| Compound | System | Method | Remark | Result |
|---|---|---|---|---|
| thermal ALD of Ru on Ru(10-11) from Ru(C2H5)Cp(CO)2, then O3 | doses: 10 Pa for 2 s then 100 Pa for 10 s, with 5 s purges | a mean-field microkinetic model on rev-vdW-DF2 (worse than guessing on published processes) | this model missed its lab check; the model has no sink for the precursor's carbon, so any that stays limits growth; saturation is unsure, as dense layers rebuild the surface; rests on which adsorbates are assumed to crowd each other; the precursor may go on decomposing, so the real window may end far lower; the film may be impure | bottom of the ALD process temperature window, scan of 50–400 °C 200 °C |
| HCN adsorbed on Al-terminated NiAl(100) | - | rev-vdW-DF2 | - | smallest bond length between C of the adsorbate and Al of the surface 2.03 Å; smallest bond length between N of the adsorbate and Al of the surface 1.86 Å; carbon–hydrogen bond length in the adsorbate 1.10 Å; carbon–nitrogen bond length in the adsorbate 1.48 Å |